Simulation summary

Calculations on AlAgZn [No. 187] with PBEsol yield a lowest zone-center optical phonon frequency (negative if imaginary) of -36.69 cm⁻¹.

Calculations on AsS2 [P21] with r²SCAN+D3(BJ) yield a mean atomic volume of 22.7 Å3/atom.

With MACE-MPA-0 (machine-learned potential), we obtain for TiMo2Pt2Al3 [No. 99] a lowest zone-center optical phonon frequency (negative if imaginary) of 56.50 cm⁻¹.

With optPBE-vdW, we obtain for VPd [Pmma] a mean atomic volume of 14.3 Å3/atom.